intermetallic Zr3Pd4 in No. 148, Ni replacing Pd (site 2 of 3), 1 in 16 by DFT-r2SCAN => lattice constant a 12.56 angstrom, unit cell dimension c 5.512 angstrom, ⟨d⟩ from the doped site to its 8 NNs 2.826 angstrom, volume change per atom -0.632 %
Yb2OS2 in No. 14 by DFT-HSE06 (remark: 4f levels left out) => calculated band-gap energy 3.74 eV